Calculated properties

zinc-blende Si0.5Ge0.5 [#216], H at an interstitial site (H_i), ordered phase of the alloy, minimum-energy defect configuration at each q; DFT-HSE06 (remark: not checked against measurements); trace of the relaxation volume tensor for q = -1, E_F at the VBM: 1.4 Å^3; Ω_rel for q = -1 with E_F at the conduction-band minimum: 4.2 Å^3; sensitivity of the defect formation energy to biaxial tensile strain in the (001) plane, charge state -1, electron chemical potential at the VBM: -10 meV/%; minimum ∂E_form/∂ε over orientations, uniaxial tension along [110] with lateral relaxation, charge state -1, Fermi level at E_v: -11 meV/%; max. dE_f/dε over orientations (uniaxial stress ∥ [110], tensile ε > 0, q = -1, E_F = E_VBM): 1 meV/%
amorphous In-Ga-Zn oxide (In:Ga:Zn = 2:1:3), O atom (bonded to 3 In; to 3 In and 1 Zn without the defect; 3.38 Å from the defect) at interstitial H (charge -1; as a hydroxyl; nearest metals Zn at 2.5 Å, Zn at 2.5 Å, Zn at 2.6 Å, In at 2.7 Å and In at 2.7 Å); HSE06 on r2SCAN geometries (remark: such values missed their lab check; a learned potential made the glass; metals trap two of the electrons, and in HSE06 such forms are almost never as stable as charge +1; includes a lasting rearrangement of the glass); oxygen-17 quadrupolar coupling C_Q: 4.37 MHz
gaseous Ta(O)H(OiPr)2, name: hydridodiisopropoxooxotantalum; ωB97M-V//ωB97X-D3(BJ); cation relaxation energy (E_rearranged − E_neutral geometry): -3.32 eV
thermal ALD of CoSi2 on Si-terminated CoSi2(111) from Co(acac)2, then SiH4, doses: 10 Pa for 2 s then 100 Pa for 10 s, with 5 s purges, acac: acetylacetonate; a mean-field microkinetic model on rev-vdW-DF2 (worse than guessing on published processes) (remark: this model missed its lab check; growth from the precursor alone may be false; the model has no sink for the precursor's carbon, so any that stays limits growth; saturation is unsure, as dense layers rebuild the surface; no growth of CoSi2, with solid SiO2 favoured; that may be false, as this functional puts deposition too far uphill); net growth per cycle (GPC) of Co at 400 °C: 0.015 atoms/nm²; net growth per cycle (GPC) of Si at 400 °C: 0.031 atoms/nm²
diamond-cubic germanium [#227], substitutional Li dopant (Li_Ge), charge state -1, 2 unpaired electrons; r2SCAN + T-matrix (remark: not checked against measurements; leaves out scattering by the defect's spin or reorientation; rough, as its electronic state depends on the k-points; rough, as an atom is too loosely held to be harmonic); resonant frequency of phonon–defect scattering: 1.4 THz
a-In-Ga-O (cation ratio In:Ga = 1:1), hydroxyl's O at interstitial H (charge +1); r2SCAN with half a core hole (remark: such values missed their lab check; a learned potential made the glass; some sites include a lasting rearrangement of the glass); site-averaged O K-edge XANES onset energy (16 sites, 0.25 Mb cross-section criterion, 1 eV broadening, energy scale aligned with the measured ZnO peak): 533.37 eV; lowest O K-edge XAS onset energy among 16 sites (at a cross section of 0.25 Mb, broadened by 1 eV, aligned to the experimental ZnO peak): 532.71 eV; highest site-resolved O K-edge NEXAFS onset (16 sites, threshold of 0.25 Mb, spectra broadened by 1 eV and calibrated to the experimental peak of ZnO): 534.33 eV; 1σ scatter of the O K-edge XAS onset over 16 sites: 0.49 eV; O K-edge XAS leading-edge position at a cross section of 0.25 Mb, averaged across the 3 absorbing atoms each bonded to 2 In, with 1 eV broadening and energies calibrated to the measured ZnO peak: 532.98 eV; O K-edge XANES onset at 0.25 Mb (mean of the 5 sites with 2 In and 1 Ga nearest neighbours, broadened by 1 eV, energy scale aligned to the measured ZnO peak): 533.85 eV
lone copper adatom at a B step on Cu(111) whose edge has silver in every second site; DFT-PBEsol (remark: the adatom is metastable, as it's lower once it enters or rearranges the surface; the added element's arrangement is assumed); E(step foot) − E(terrace): -0.632 eV
an O vacancy in amorphous In-Zn oxide (In:Zn = 5:1); DFT-r2SCAN (remark: a learned potential made the glass; not checked against measurements; the RPA puts such levels lower in energy; some of its traps are shallow in r2SCAN, and may ionise in a larger cell); sample-to-sample standard deviation of the +2/0 charge-state transition level, between the ground-state sites of each charge: 0.15 eV